Within a mean-field microkinetic model on r2SCAN+rVV10//rev-vdW-DF2 (worse than guessing on published processes), thermal Ru ALD on Ru(0001) with Ru(MeCp)2 as precursor and H2 as the subsequent co-reactant (doses: 10 Pa for 2 s then 100 Pa for 10 s, with 5 s purges) (remark: this model missed its lab check; the model has no sink for the precursor's carbon, so any that stays limits growth; self-limited growth, with solid C favoured) is found to have a net Ru loading per cycle at T = 400 °C of 0.54 atoms/nm².